Calculated properties

gas-phase ion-pair formation e⁻ + Si(tBu)Cl2 → SiCl2⁻ + tBu⁺ + e⁻ | PBE0-D3(BJ)//ωB97X-D3(BJ) (remark: not checked against measurements) | thermodynamic threshold (T = 0 K) 7.19 eV
gas-phase dissociative electron attachment e⁻ + Se(NH2)(OiPr) → Se(NH2) + OiPr⁻ | CCSD(T)//ωB97X-D3(BJ) (remark: not checked against measurements) | thermodynamic threshold (T = 0 K) 0.58 eV